Calculations on NBT (C2/m) (+2% biaxial strain parallel to (100)) with DFT-PBE yield an E<sub>strain</sub> of 5.130 meV atom⁻¹ and an average in-plane stress (σ<sub>xx</sub> + σ<sub>yy</sub>)/2 (tensile > 0) of 2.758 GPa.
With DFT (LDA), we obtain for Ga<sub>3</sub>InO<sub>6</sub> (R3) (remark: doubtful: it includes the strain energy of another functional's geometry) a ΔH<sub>f</sub> of -2.14 eV atom⁻¹.